Relaxed structures from a DFT study of Ge on Ga's site next to a vacancy of Ga in GaN (P63mc)

They can include metastable forms and reference structures, such as a clean host or a free molecule. Learned potentials proposed many of the starting structures, and made any amorphous part.

A periodic cell (Ga76GeN78, net moment 2 μB), relaxed in HSE06:
155
Lattice="11.1438 -2.7574 5.1846 -1.592 -8.2721 10.3692 6.3679 -5.5148 -10.3692" pbc="T T T"
N 7.966 -6.435 -8.406
Ga 6.367 -7.355 -7.772
N 12.746 -7.11 -5.906
N 6.366 -7.352 -5.818
N 9.544 -7.426 -5.805
N 4.778 -4.594 -5.812
Ga 6.347 -9.18 -5.173
Ga 4.767 -6.435 -5.181
Ga 7.942 -6.442 -5.175
Ga 11.117 -6.44 -5.15
N 9.545 -9.194 -3.308
N 6.365 -9.191 -3.226
N 15.934 -9.186 -3.217
N 4.777 -6.434 -3.226
N 7.961 -6.438 -3.229
N 11.141 -6.434 -3.223
N 3.183 -3.677 -3.224
N 6.371 -3.679 -3.228
N 12.758 -9.178 -3.137
Ga 4.771 -10.111 -2.587
Ga 7.954 -10.117 -2.601
Ga 11.209 -10.093 -2.643
Ga 14.3 -10.088 -2.611
Ga 6.362 -7.352 -2.588
Ga 9.557 -7.351 -2.597
Ga 12.747 -7.391 -2.606
Ga 15.922 -7.352 -2.577
Ga 4.775 -4.596 -2.594
Ga 7.961 -4.595 -2.591
N 7.964 -10.106 -0.651
N 11.127 -10.116 -0.652
N 9.554 -7.361 -0.652
N 6.374 -12.866 -0.636
N 4.779 -10.107 -0.634
N 14.343 -10.121 -0.625
N 6.367 -7.353 -0.64
N 3.183 -7.349 -0.642
N 12.736 -7.334 -0.624
N 4.775 -4.596 -0.642
N 7.961 -4.597 -0.637
N 11.145 -4.591 -0.639
N 3.185 -1.838 -0.642
Ga 4.79 -11.942 0.006
Ga 7.967 -11.946 -0.004
Ga 11.142 -11.942 -0.007
Ga 14.328 -11.946 0.001
Ga 3.19 -9.181 0.003
Ga 6.372 -9.189 -0.001
Ga 9.56 -9.198 0
Ga 12.734 -9.192 -0.042
Ga 4.774 -6.432 0.001
Ga 7.963 -6.442 -0.011
Ga 11.148 -6.433 -0.002
Ga 14.322 -6.434 0.004
Ga 3.179 -3.68 -0.016
Ga 6.363 -3.682 -0.005
Ga 1.603 -0.918 0.003
N 9.544 -14.711 1.948
N 12.731 -9.195 1.938
N 4.778 -6.433 1.948
N 7.959 -6.441 1.938
N 3.176 -3.672 1.93
N 9.554 -3.672 1.943
N 11.142 -11.956 1.955
N 14.327 -11.954 1.959
N 4.781 -11.949 1.959
N 7.962 -11.948 1.953
N 3.187 -9.187 1.956
N 6.37 -9.192 1.953
N 9.55 -9.192 1.955
N 1.595 -6.43 1.962
N 11.135 -6.431 1.956
N 6.357 -3.686 1.959
Ga 7.952 -4.595 2.545
Ga 6.37 -1.853 2.546
Ga 6.372 -12.867 2.592
Ga 9.552 -12.872 2.59
Ga 12.736 -12.872 2.592
Ga 4.777 -10.108 2.593
Ga 7.96 -10.109 2.593
Ga 11.147 -10.112 2.585
Ga 14.32 -10.109 2.583
Ga 9.548 -7.354 2.594
Ga 12.73 -7.36 2.58
Ga 3.193 -7.35 2.603
Ga 6.365 -7.349 2.588
Ga 1.599 -4.59 2.581
Ga 4.756 -4.597 2.622
Ga 11.141 -4.595 2.593
Ga 3.185 -1.852 2.569
N 14.341 -15.62 4.548
N 6.375 -12.884 4.549
N 9.536 -12.879 4.549
N 12.744 -12.862 4.549
N 4.778 -10.118 4.547
N 7.954 -10.109 4.549
N 11.144 -10.121 4.545
N 12.729 -7.358 4.54
N 6.353 -7.343 4.544
N 8.183 -4.718 4.462
N 4.592 -4.636 4.506
N 1.591 -10.111 4.552
N 3.18 -7.375 4.552
N 9.552 -7.364 4.55
N 1.606 -4.556 4.572
N 11.158 -4.594 4.551
Ga 12.785 -14.693 5.223
Ga 4.778 -11.953 5.187
Ga 11.143 -11.959 5.185
Ga 7.954 -11.944 5.189
Ga 3.184 -9.198 5.188
Ga 6.358 -9.184 5.185
Ga 9.554 -9.201 5.185
Ga 12.734 -9.194 5.184
Ga 7.942 -6.473 5.216
Ga 1.606 -6.445 5.184
Ga 4.768 -6.397 5.185
Ga 11.142 -6.436 5.185
Ge 3.205 -3.709 5.166
Ga 9.588 -3.645 5.221
N 7.96 -11.949 7.141
N 11.145 -11.949 7.139
N 3.185 -9.194 7.143
N 6.367 -9.19 7.139
N 9.555 -9.193 7.139
N 1.593 -6.434 7.136
N 4.774 -6.436 7.137
N 7.962 -6.439 7.149
N 11.146 -6.436 7.145
N 12.748 -14.697 7.153
Ga 9.556 -12.867 7.78
Ga 12.739 -12.864 7.785
Ga 1.591 -10.11 7.774
Ga 4.777 -10.111 7.777
Ga 7.96 -10.107 7.773
Ga 11.146 -10.11 7.776
Ga 0.001 -7.354 7.777
Ga 9.55 -7.353 7.78
Ga 3.193 -7.35 7.774
Ga 6.364 -7.346 7.778
N 4.778 -10.113 9.734
N 7.964 -10.107 9.726
N 11.15 -10.1 9.732
N 3.184 -7.355 9.729
N 6.368 -7.351 9.732
N 9.557 -7.357 9.734
Ga 7.964 -11.944 10.36
Ga 11.147 -11.946 10.369
Ga 3.183 -9.191 10.359
Ga 6.373 -9.187 10.36
Ga 9.554 -9.192 10.372
N 11.142 -11.947 12.324
N 6.373 -9.194 12.312
N 9.554 -9.192 12.327
Ga 7.961 -10.111 12.959

A periodic cell (Ga76GeN78, charge -1, net moment 1 μB), relaxed in HSE06:
155
Lattice="11.1438 -2.7574 5.1846 -1.592 -8.2721 10.3692 6.3679 -5.5148 -10.3692" pbc="T T T"
N 7.963 -6.436 -8.418
Ga 6.367 -7.357 -7.777
N 12.51 -7.477 -5.912
N 6.37 -7.361 -5.82
N 9.543 -7.347 -5.821
N 4.801 -4.607 -5.821
Ga 6.37 -9.196 -5.183
Ga 9.559 -9.187 -5.183
Ga 4.777 -6.432 -5.184
Ga 7.951 -6.431 -5.187
Ga 11.121 -6.389 -5.152
N 6.369 -9.195 -3.222
N 9.552 -9.191 -3.228
N 12.734 -9.201 -3.218
N 15.928 -9.204 -3.226
N 4.775 -6.439 -3.227
N 7.955 -6.435 -3.231
N 11.132 -6.431 -3.217
N 3.183 -3.68 -3.25
N 6.37 -3.675 -3.228
N 14.31 -6.446 -3.075
Ga 4.771 -10.122 -2.609
Ga 7.964 -10.111 -2.592
Ga 11.146 -10.11 -2.587
Ga 14.333 -10.105 -2.585
Ga 6.363 -7.353 -2.591
Ga 9.552 -7.351 -2.587
Ga 12.76 -7.337 -2.596
Ga 15.861 -7.346 -2.63
Ga 4.769 -4.596 -2.604
Ga 7.961 -4.596 -2.592
N 6.361 -12.828 -0.609
N 4.786 -10.186 -0.62
N 7.966 -10.107 -0.636
N 11.141 -10.116 -0.637
N 14.328 -10.111 -0.634
N 3.216 -7.358 -0.627
N 6.366 -7.367 -0.634
N 9.547 -7.353 -0.633
N 12.709 -7.371 -0.609
N 4.781 -4.591 -0.644
N 7.961 -4.601 -0.64
N 11.142 -4.595 -0.63
N 3.182 -1.832 -0.646
Ga 14.326 -6.436 -0.057
Ge 4.752 -11.978 -0.019
Ga 11.147 -11.952 0.001
Ga 7.983 -11.935 0.011
Ga 14.331 -11.948 0.003
Ga 6.372 -9.201 0.007
Ga 9.561 -9.188 0.006
Ga 12.733 -9.195 0.013
Ga 4.777 -6.432 0.003
Ga 7.958 -6.438 0.004
Ga 11.144 -6.435 0.01
Ga 3.185 -3.679 -0.005
Ga 6.371 -3.678 -0.009
Ga 9.553 -3.677 0.006
Ga 1.583 -0.931 -0.003
N 9.551 -14.701 1.939
N 4.783 -11.955 1.879
N 11.134 -11.951 1.935
N 14.341 -11.956 1.944
N 6.372 -3.679 1.941
N 7.962 -11.946 1.958
N 3.184 -9.194 1.956
N 6.367 -9.194 1.956
N 9.553 -9.192 1.958
N 12.737 -9.207 1.967
N 1.596 -6.437 1.952
N 4.779 -6.43 1.959
N 7.96 -6.435 1.958
N 11.142 -6.434 1.965
N 3.189 -3.675 1.955
N 9.549 -3.676 1.951
Ga 6.39 -1.824 2.547
Ga 6.375 -12.873 2.583
Ga 9.563 -12.866 2.596
Ga 12.734 -12.866 2.647
Ga 4.763 -10.105 2.578
Ga 7.964 -10.107 2.598
Ga 11.146 -10.126 2.61
Ga 14.329 -10.129 2.608
Ga 3.183 -7.364 2.585
Ga 6.368 -7.35 2.594
Ga 9.555 -7.354 2.599
Ga 12.742 -7.36 2.585
Ga 1.598 -4.603 2.591
Ga 4.784 -4.592 2.594
Ga 7.964 -4.589 2.591
Ga 11.136 -4.594 2.607
Ga 3.193 -1.836 2.593
N 14.541 -15.698 4.503
N 6.364 -12.863 4.534
N 9.541 -12.855 4.546
N 12.717 -12.733 4.494
N 4.776 -10.117 4.532
N 7.954 -10.104 4.548
N 3.187 -7.353 4.546
N 12.75 -7.368 4.545
N 6.372 -7.349 4.548
N 7.977 -4.585 4.547
N 1.587 -10.09 4.562
N 11.121 -10.086 4.556
N 9.549 -7.348 4.551
N 1.599 -4.596 4.551
N 4.78 -4.6 4.55
N 11.16 -4.63 4.556
Ga 4.771 -11.953 5.186
Ga 11.177 -11.968 5.18
Ga 14.265 -11.996 5.183
Ga 7.959 -11.941 5.182
Ga 3.176 -9.197 5.176
Ga 6.362 -9.191 5.179
Ga 9.549 -9.186 5.19
Ga 12.743 -9.217 5.174
Ga 11.157 -6.453 5.185
Ga 1.593 -6.438 5.182
Ga 4.774 -6.438 5.184
Ga 7.968 -6.425 5.186
Ga 6.392 -3.708 5.218
Ga 9.572 -3.653 5.191
N 7.956 -11.949 7.137
N 11.134 -11.942 7.144
N 3.187 -9.193 7.137
N 6.365 -9.191 7.133
N 9.548 -9.188 7.144
N 1.59 -6.436 7.144
N 4.774 -6.436 7.138
N 7.961 -6.432 7.139
N 11.152 -6.442 7.142
Ga 12.724 -12.916 7.741
Ga 9.56 -12.863 7.782
Ga 1.59 -10.119 7.76
Ga 4.777 -10.11 7.776
Ga 7.959 -10.111 7.773
Ga 11.146 -10.118 7.77
Ga 3.185 -7.357 7.771
Ga 6.37 -7.352 7.774
Ga 9.554 -7.352 7.775
Ga -0.011 -7.347 7.77
N 4.781 -10.107 9.73
N 7.96 -10.112 9.725
N 11.145 -10.106 9.73
N 3.181 -7.353 9.722
N 6.371 -7.353 9.725
N 9.555 -7.351 9.726
Ga 11.146 -11.947 10.372
Ga 3.183 -9.19 10.359
Ga 6.377 -9.188 10.376
Ga 9.553 -9.191 10.357
N 11.138 -11.941 12.338
N 6.382 -9.191 12.322
N 9.559 -9.187 12.302
Ga 7.969 -10.103 12.998

A periodic cell (Ga76GeN78, charge -2), relaxed in HSE06:
155
Lattice="11.1438 -2.7574 5.1846 -1.592 -8.2721 10.3692 6.3679 -5.5148 -10.3692" pbc="T T T"
N 7.972 -6.438 -8.417
Ga 6.336 -7.328 -7.779
N 6.38 -7.362 -5.815
N 9.562 -7.351 -5.819
N 12.753 -7.36 -5.842
N 4.782 -4.593 -5.611
Ga 6.372 -9.183 -5.192
Ga 9.558 -9.187 -5.181
Ga 4.778 -6.396 -5.221
Ga 7.955 -6.428 -5.191
Ga 11.167 -6.442 -5.166
N 15.927 -9.369 -3.282
N 6.37 -9.202 -3.226
N 9.545 -9.198 -3.224
N 12.726 -9.195 -3.23
N 4.772 -6.468 -3.211
N 7.948 -6.436 -3.228
N 11.108 -6.444 -3.221
N 3.154 -3.66 -3.21
N 6.396 -3.664 -3.205
Ga 4.773 -4.598 -2.67
Ga 4.775 -10.113 -2.616
Ga 7.96 -10.114 -2.588
Ga 11.153 -10.104 -2.59
Ga 14.363 -10.072 -2.6
Ga 6.358 -7.355 -2.594
Ga 9.541 -7.352 -2.592
Ga 12.779 -7.338 -2.599
Ga 7.964 -4.594 -2.593
N 4.775 -4.595 -0.665
N 6.322 -12.843 -0.644
N 4.775 -10.163 -0.644
N 7.955 -10.115 -0.63
N 11.14 -10.112 -0.632
N 14.32 -10.115 -0.633
N 3.188 -7.365 -0.632
N 6.364 -7.368 -0.632
N 9.544 -7.358 -0.633
N 12.725 -7.355 -0.633
N 7.965 -4.601 -0.633
N 11.144 -4.595 -0.639
N 3.182 -1.821 -0.635
Ge 4.788 -11.942 0.041
Ga 7.957 -11.944 0.027
Ga 11.14 -11.947 0.001
Ga 14.326 -11.936 -0.011
Ga 6.372 -9.196 0.027
Ga 9.554 -9.191 0.007
Ga 12.746 -9.184 -0.004
Ga 14.36 -6.454 -0.037
Ga 4.775 -6.426 -0.011
Ga 7.958 -6.439 0.004
Ga 11.15 -6.439 -0.007
Ga 3.189 -3.676 -0.014
Ga 6.362 -3.682 -0.02
Ga 1.581 -0.931 0.012
N 4.976 -11.837 1.812
N 3.196 -3.673 1.948
N 6.371 -3.677 1.937
N 9.563 -14.707 1.957
N 7.998 -11.957 1.967
N 14.33 -11.955 1.95
N 11.155 -11.95 1.953
N 3.19 -9.187 1.953
N 6.381 -9.158 1.967
N 9.553 -9.189 1.962
N 12.733 -9.192 1.96
N 1.606 -6.438 1.959
N 4.78 -6.426 1.951
N 7.966 -6.422 1.955
N 11.136 -6.433 1.952
N 9.558 -3.664 1.953
Ga 6.345 -12.866 2.581
Ga 9.569 -12.872 2.606
Ga 12.742 -12.869 2.593
Ga 4.769 -10.137 2.58
Ga 7.954 -10.115 2.595
Ga 11.147 -10.111 2.597
Ga 14.33 -10.113 2.591
Ga 3.193 -7.362 2.592
Ga 6.374 -7.337 2.599
Ga 9.551 -7.348 2.6
Ga 12.734 -7.347 2.594
Ga 1.606 -4.599 2.593
Ga 4.783 -4.59 2.591
Ga 7.964 -4.585 2.59
Ga 11.146 -4.596 2.59
Ga 3.186 -1.834 2.595
Ga 6.375 -1.844 2.592
N 6.377 -12.864 4.536
N 12.744 -12.86 4.528
N 4.786 -10.109 4.535
N 4.78 -4.593 4.547
N 7.965 -4.575 4.526
N 11.157 -4.594 4.526
N 14.4 -15.584 4.56
N 9.567 -12.872 4.557
N 1.591 -10.099 4.552
N 7.966 -10.108 4.55
N 11.145 -10.109 4.551
N 3.191 -7.354 4.55
N 12.734 -7.355 4.553
N 6.376 -7.341 4.552
N 9.553 -7.343 4.553
N 1.602 -4.599 4.553
Ga 4.747 -11.969 5.164
Ga 7.961 -11.955 5.181
Ga 11.157 -11.954 5.206
Ga 14.313 -11.955 5.197
Ga 3.188 -9.207 5.175
Ga 6.365 -9.191 5.178
Ga 9.554 -9.183 5.189
Ga 12.738 -9.192 5.19
Ga 1.599 -6.436 5.182
Ga 4.78 -6.431 5.188
Ga 7.966 -6.407 5.203
Ga 11.146 -6.422 5.204
Ga 6.38 -3.67 5.193
Ga 12.739 -14.696 5.254
Ga 9.565 -3.679 5.254
N 12.581 -14.612 7.087
N 7.966 -11.949 7.138
N 11.136 -11.908 7.15
N 3.185 -9.193 7.139
N 6.363 -9.194 7.136
N 9.548 -9.176 7.143
N 7.933 -6.451 7.148
N 11.175 -6.46 7.149
N 1.589 -6.438 7.144
N 4.766 -6.435 7.144
Ga 9.569 -12.876 7.765
Ga 12.74 -12.909 7.773
Ga 1.588 -10.113 7.772
Ga 4.779 -10.116 7.777
Ga 7.961 -10.109 7.765
Ga 11.142 -10.096 7.776
Ga -0.007 -7.352 7.754
Ga 3.183 -7.359 7.776
Ga 6.364 -7.357 7.776
Ga 9.55 -7.325 7.766
N 4.776 -10.104 9.737
N 7.959 -10.11 9.725
N 11.145 -10.101 9.735
N 3.169 -7.351 9.732
N 6.36 -7.358 9.735
N 9.552 -7.348 9.729
Ga 11.152 -11.952 10.358
Ga 7.965 -11.949 10.366
Ga 3.184 -9.19 10.376
Ga 6.37 -9.193 10.371
Ga 9.551 -9.185 10.351
N 11.141 -11.94 12.319
N 6.379 -9.196 12.325
N 9.553 -9.188 12.307
Ga 7.972 -10.104 12.965
